According to rev-vdW-DF2, cubic VAl₁₀ (space group Fd-3m, cubic) (remark: not checked against measurements) has a Gibbs energy of formation, harmonic approximation, 200 °C of -0.086 eV/atom, a Gibbs energy of formation, harmonic approximation, 300 °C of -0.083 eV/atom and a Gibbs energy of formation, harmonic approximation, 400 °C of -0.080 eV/atom.
At the HSE06 level, substitutional N on the O site in amorphous In-Zn-O (In:Zn = 1:3) (O site, host d(O–In) = 2.08, 2.11, 2.35 Å and d(O–Zn) = 2.15 Å, E_F = E_CBM, μ = ½E(N₂) and ½E(O₂)) (remark: a learned potential made the glass; not checked against measurements, and a related check on crystals missed; a single hole may be bound too weakly; one site in one model) shows a formation energy at charge 0 of 4.36 eV.